DFT results

## BBa2Cl17Zr6 (space group No. 87), for T = 600 K
r²SCAN+rVV10 results
frequency below which heat is carried (50%): 27 cm-1
frequency below which heat is carried (90%): 211 cm-1